First-principles data

F<sub>8</sub>LaTa in P-4 | r2SCAN | change of the mean refractive index with pressure: 4.00 10⁻³ per GPa | largest stress-optic coefficient: 4.83 per TPa | largest acousto-optic figure of merit for longitudinal sound: 1.80 10⁻¹⁵ s³/kg | largest Brillouin figure n⁷p²/ρv: 62.0 10⁻⁹ m² s/kg
LiHfS2 in R-3m | r2SCAN+rVV10, for the best-conducting or the mean polarisation | photon energy at which transitions between bands give an ε2 of 1 for the best-conducting or the mean polarisation: 2.91 eV | energy of the lowest plasmon for the best-conducting or the mean polarisation: 2.03 eV